DFT results

Formula & Symmetry & Method & Remark & Mg$_{2}$TiPb–Mg$_{2}$NbPb mixing energy (P4/mmm endmembers as reference) [meV atom⁻¹] \\
\hline
Mg6TiNb2Pb3 & C2/m & DFT (LDA) & doubtful: it includes the strain energy of another functional's geometry & -2.848 \\